Calculated properties

compound  system  theory  remark  log₁₀ of the forward rate constant k_f (s⁻¹) at 200 °C  log₁₀ of the forward rate constant k_f (s⁻¹) at 300 °C  log₁₀ of the forward rate constant k_f (s⁻¹) at 400 °C
H–N bond scission in adsorbed NH to give adatoms on Rh(211) precovered with NH at 9.4 nm⁻²  surface cell area 1.07 nm²  harmonic transition-state theory on rev-vdW-DF2  this method missed its lab check on clean surfaces' barriers  6.1  7.3  8.2